Computed values

Si(100)-(2×1):H with one H bonded to each Si of every dimer, cell's unreacted Si-H bonds (7, held in place) around the step Si-H* + BCl3 → Si-BCl2* + HCl, 1.2 nm² surface cell by PBEsol Born charges (remark: not checked against measurements; the product may have lower forms; rough, from few k-points) -> total stretching-mode intensity I_IR after the reaction step (surface-normal field) 67 km/mol
beta-Ga2O3, As replacing Ga, charge 0, on the Ga site with 6 O at 1.94 to 2.07 Å, atom: O with 2 Ga at 1.86 to 2.04 Å and 1 As at 1.91 Å, 1.9 Å from the defect by HSE06 ΔSCF on r2SCAN geometries (remark: such values missed their lab check) -> O 1s XPS chemical shift vs. the equivalent site in the defect-free crystal 0.32 eV, O 1s core-level binding energy shift relative to the average over O sites in the perfect crystal 0.09 eV
excess Al atom in a SiC:H dielectric with 42% H, energetically preferred site of each cell, arithmetic mean over cells by HSE06 on r2SCAN geometries (remark: not checked against measurements; the glass is a bond-switching model) -> transition level ε(0/+1) measured from the VBM 1.74 eV
decomposition of adsorbed CCO to adsorbed CO and adsorbed atomic carbon on the Mo(110) surface by RPBE//rev-vdW-DF2 -> intrinsic activation energy of the surface step, from the adsorbed reactant 0.64 eV
the reaction Rh(cyclo[CCH2CH2CHCHCH2CH2CH])(EtCp)* → Rh(EtCp)* + cyclo[CCH2CH2CHCHCH2CH2CH]* on Rh(211) by harmonic transition-state theory on rev-vdW-DF2 (remark: this method missed its lab check on barriers; the saddle is mainly another motion than the bond's breaking) -> log10 of the forward rate constant in s⁻¹ at 200 °C 9.3, log10 of the forward rate constant in s⁻¹ at 300 °C 9.9, log10 of the forward rate constant in s⁻¹ at 400 °C 10.3, base-10 logarithm of the per-site reverse rate constant in s⁻¹ at 300 °C and unit coverages -2.4
hydrogen interstitial close to the amorphous Al2O3/amorphous SiO2 interface, depth of 1.5 Å in amorphous SiO2 from interface 2, 1 O neighbor(s) in charge state +1, 1 Al neighbor(s) in charge state -1 by HSE06 hybrid DFT (remark: one site in one model; this method missed its lab check; includes rebonding) -> 1D configuration coordinate offset ΔQ, charge states +1/-1 15.1 amu^½ Å
SiGe (F-43m) with In on 3.7% of the Si sites (8.7×10²⁰ cm⁻³), ordered alloy, periodic array of neutral dopants, at the undoped r2SCAN lattice, no spin-orbit coupling by LAK on r2SCAN geometries (remark: not checked against measurements) -> Fermi level penetration into the valence band (rigid bands of the pure host, same hole density) 0.321 eV, Fermi-level DOS of the undoped crystal in the rigid-band approximation (RBA) at the same hole density p 4.4e+21 per eV per cm³
reaction Ru(PhEt)(chd)* → Ru(PhEt)* + chd* on Ru(0001) precovered with 10.1 H per nm², 1.59 nm² cell, PhEt: ethylbenzene, chd: 1,3-cyclohexadiene by harmonic transition-state theory on RPBE//rev-vdW-DF2 (remark: the search may have missed a lower arrangement of the layer; only an estimate, as no saddle converged; may be too fast, as any rise to the separated fragments isn't counted; the reactant is unbound in this method, so this means little) -> log10 of the forward rate constant in s⁻¹ at 200 °C -16.5, log10 of the forward rate constant in s⁻¹ at 300 °C -10.9, log10 of the forward rate constant in s⁻¹ at 400 °C -7.0
a-InGaZnO4 (cooling rate 3 K/ps), O atom (bonded to 1 Ga and 2 Zn; 1.73 Å from the defect) at interstitial H (charge +1; as a hydroxyl; nearest metals Ga at 2.3 Å, Zn at 2.4 Å, Zn at 2.5 Å, Ga at 2.6 Å and Zn at 3.2 Å) by r2SCAN meta-GGA (remark: such values missed their lab check; a learned potential made the glass) -> C_Q (e²qQ/h) of ¹⁷O 4.33 MHz, electric field gradient asymmetry parameter 0.66
amorphous In-Ga-Zn oxide (In:Ga:Zn = 1:1:2), In atom (neighbours O at 2.07, 2.09, 2.10 and 2.18 Å; nearest metal Zn at 3.00 Å; 2.02 Å from the defect) at an O vacancy (charge +1; the missing O was bonded to 1 In, 1 Ga and 1 Zn; nearest metals Ga at 1.6 Å, In at 2.0 Å, Zn at 2.4 Å, Zn at 3.2 Å and Zn at 3.3 Å) by r2SCAN meta-GGA (remark: not checked against measurements; a learned potential made the glass; this method's Ga and In couplings were 30 to 70% too small in two measured radicals; the isotropic part lacks core polarization; this form is never the stable one in HSE06) -> A_iso(¹¹⁵In) 665 MHz, smallest-magnitude principal value of the ¹¹⁵In hyperfine tensor 634 MHz, principal hyperfine parameter A_ii of ¹¹⁵In (second largest in magnitude) 641 MHz, principal hyperfine parameter A_ii of ¹¹⁵In (largest in magnitude) 721 MHz
tetragonal PbTiO3 [P4mm], Ta replacing Ti by HSE06 hybrid DFT -> d_min(Ta–O), q = +1 1.81 Å, Ta off-site displacement, q = +1 0.13 Å, d_min(Ta–O), q = 0 1.83 Å, Ta off-site displacement, q = 0 0.14 Å
AlN (wurtzite), Zn content 12.5% and Sn content 12.5% of cation sites, stress-free, Al36Zn6Sn6N48 SQS supercell, one configuration by DFT (PBEsol) -> stiffened longitudinal acoustic velocity along c 8.98 km/s
a-SiO2 (4.1 OH/nm²), N atom (in C7H18NSi, which has no bond to the surface; bonded to H, 2 C and Si; donating an H bond to O) of reacted trimethyl(pyrrolidino)silane (turned into C7H18NSi (with H from the slab, with no bond to the surface)), θ = 0.69 nm⁻² by r2SCAN+rVV10 (remark: one small patch, and a learned potential made the glass; the surface is metastable, as it has a lower form; other products may be lower) -> d(N–H) 1.11 Å, minimum N–C bond length 1.50 Å, longest N–C bond length 1.51 Å, d(N–Si) 1.82 Å, H···A contact length of the donated hydrogen bond (A = O) 1.46 Å, height relative to the topmost heavy atom of the surface before adsorption 0.8 Å
clean m-HfO2(-111), Cl atom (bonded to Si, and to Hf of the surface) of intact adsorbed SiMe3Cl, θ = 0.76 nm⁻² by HSE06 ΔSCF on r2SCAN+rVV10 geometries (remark: not checked against measurements; at best metastable, as a reacted form is lower) -> Cl 2p3/2 core-electron binding energy (CEBE) shift referenced to Cl attached to Si in an isolated Si(CH3)3Cl molecule 0.12 eV
tetragonal (P42/nmc) ZrO2 co-doped with 3.12 at.% Y and 3.12 at.% Ta (cation basis), stress-free, Zr30YTaO64 SQS supercell, one configuration by r2SCAN+rVV10 -> unit-cell volume per cation site 33.67 Å^3
gaseous Zr(SiMe3)Cl3, name: trichloro(trimethylsilyl)zirconium by ωB97M-V//ωB97X-D3(BJ) -> √⟨r²⟩ of the orbital emptied upon vertical ionization 1.9 Å